SrMg2H6 (P4/mmm); PBEsol+D3; theoretical widest gap near the Fermi level: 2.431 eV; theoretical gap between filled and empty levels: 2.431 eV